First-principles data

[ωB97M-V//r2SCAN+rVV10] adsorption structure of H2O on bare, non-hydroxylated m-WO3(001), 0.92 intact molecules per nm²: adsorption energy (negative if bound) = -1.17 eV
[PBEsol on rescaled r2SCAN geometries] Au (Fm-3m, no. 225), freestanding 0.71-nm-thick (111)-oriented thin film, 3-atomic-layer-thick film (remark: this method missed its lab check on elements' work functions): work function = 5.34 eV
[one-shot HSE06 on r2SCAN+rVV10 orbitals and geometries] unsupported (001) nanosheet comprising 6 cationic layers of orthorhombic Pca21-HfO2, polar axis along c, 2 × (O → 2 F) per face per 26 Å² cell, face polarity as cut (remark: not checked against measurements; the film left that phase as it relaxed, and what it became depends on the search; rough, as the bare film leaves this phase): energy change from the bare film (per O replaced by 2 F, taking up HF and giving off H2O, negative if favorable) = -2.383 eV
[r2SCAN] Cu (Fm-3m), Ti-Cl pair (Ti on Cu's site and Cl on Cu's site), 108-site supercell, 2.35 Å apart, on lattice sites 2.53 Å apart, sharing 4 host neighbours: shortest Cl-Cu distance = 2.59 Å, displacement of Cl off the lattice site = 0.22 Å
[r2SCAN+rVV10] clean InP(001)-2×4 with mixed dimers, neutral Ga atom on In's site, 2.77 nm² cell: mean length of the Ga atom's bonds to the host (in the top atomic layer) = 2.57 Å, mean length of the Ga atom's bonds to the host (in the second atomic layer (a fourfold site next to one cation)) = 2.52 Å, mean length of the Ga atom's bonds to the host (in the second atomic layer (a fourfold site next to two cations)) = 2.56 Å, mean length of the Ga atom's bonds to the host (in the second atomic layer (a threefold site next to one cation)) = 2.48 Å, mean length of the Ga atom's bonds to the host (in the fourth atomic layer) = 2.38 Å, mean length of the Ga atom's bonds to the host (in the sixth atomic layer) = 2.39 Å
[RPBE//rev-vdW-DF2] reaction Al(Me-amd)* → Al* + Me-amd* on Al-terminated θ-CuAl2(001) precovered with 8.2 N per nm², 1.46 nm² cell, Me-amd: N,N'-dimethylacetamidinate (remark: the surface itself rearranges; the layer rearranges into a higher form than its reference, and a lower one may exist; an adsorbed atom has sunk below the surface; the saddle has no imaginary mode on a rigid slab; the search may have missed a lower arrangement of the layer; may include a further rebuilding of the surface; the barrier may be too low, as DFT didn't follow the whole path; DFT didn't follow the whole path): reverse activation barrier from the separately adsorbed products = 1.26 eV
[transition-state theory on optB88-vdW//r2SCAN+rVV10] a-TiO2 (4.1 OH/nm²), dicarbonyl(methylcyclopentadienyl)(nitrosyl)molybdenum adsorbed, 1.46 nm² surface unit cell, gas-phase pressure of 10 Pa (remark: not checked against measurements; one patch of a glass that a learned potential made): log10 of the equilibrium fractional coverage by the intact molecule, ignoring reactions (250 °C) = -4.3
[r2SCAN+rVV10] non-crystalline SiO2 with 1 mol of OH per 6 mol of Si (simulation cell Si36O75H6), one CO molecule, transition state with closest guest–host pair C···O at 2.58 Å, in one cell's bottleneck centred 2.33 Å from the nearest atom of the glass without the guest (remark: the glass is a bond-switching model; what the saddle joins is unconfirmed): Bader charge of the molecule = -0.02 e, bond length in the molecule = 1.139 Å, largest displacement of an atom of the glass = 0.50 Å, strain energy of the glass = 0.19 eV
[r2SCAN] the bcc W(110) / 7 atomic planes of N-terminated rock-salt TaN(111) / bcc W(110) junction, listed from the bottom up, matched at 6:5:6 surface cells, strained by up to 1.3%, each crystal's close-packed rows turned from the last one's by 19° then 19° (remark: this method missed its lab check; an idealized interface; a lower structure may exist): work of adhesion (between the TaN and the upper W) = 2.52 J/m²
[ωB97M(2)//PBE0-D3(BJ)] the gas-phase reaction B(OMe)3 + HF → BF(OMe)2 + MeOH (remark: not checked against measurements; the barrier from the reactants' complex may be much higher): activation enthalpy at 298 K (one step, from separated reactants) = 72.0 kJ/mol
[CCSD(T)//ωB97X-D3(BJ)] the gas-phase dissociative ionization e⁻ + CH2SiH3 → SiH3CH + H⁺ + 2 e⁻, parent molecule: silylmethyl radical (remark: not checked against measurements): thermochemical threshold energy at 0 K = 17.99 eV
[ωB97M-V//ωB97X-D3(BJ)] gaseous Fe(NO)2, name: dinitrosyliron (remark: spin-contaminated; not a one-electron transition, so may not be a spectrum's first strong band): Fe 3d share of the orbital emptied by vertical ionization = 76 %, Fe 4s share of the orbital emptied by vertical ionization = 20 %, root-mean-square radius of the orbital emptied by vertical ionization = 1.0 Å
[ωB97X-D3(BJ)] gaseous AlCl3(PH3), name: trichloro(phosphine)aluminium: Hirshfeld charge on the Al atom = 0.35 e, Hirshfeld charge on each Cl atom = -0.23 e, Hirshfeld charge on the phosphine ligand = 0.34 e
[B3LYP-D4/C-PCM] second intermediate in the aqueous cleavage of the B-O bond of B(OH)2-OSi(OH)3 (a cluster model of borosilicate glass) by water (helped by acetic acid), 3 further explicit waters, etchant at 1 mol/L, associative path; at this point: adduct: B-O distance (bond to the leaving group) = 1.735 Å
[PBEsol on HSE06 geometries] zinc-blende GaP (F-43m, no. 216), V(P), charge -2, spin 1/2, about C2 symmetry, nucleus: P with 4 Ga at 2.34 to 2.41 Å, 2.41 Å from the atom with the most spin, mean of 2 alike (remark: this charge is never the stable one): net spin on the atom (in its Voronoi cell) = 0.036 electrons
[binary-encounter-Bethe (BEB) theory on Hartree-Fock orbitals with an ωB97M-V threshold] gaseous HN3, name: hydrazoic acid: peak total electron-impact ionization cross section = 4.75 Å²